DFT results

PBEsol run on Zr30BeIn4Bi18N [P31m] finished: cell volume per atom = 21.9 Å3/atom
r2SCAN run on W4Ni6Pd5 [Immm] finished: cell volume per atom = 13.3 Å3/atom
r2SCAN run on Ni2RuWRe2O11F [Amm2] finished: cell volume per atom = 10.8 Å3/atom
r2SCAN run on ordered GeTe0.5Se0.5 [R3m] finished: cell volume per atom = 27.5 Å3/atom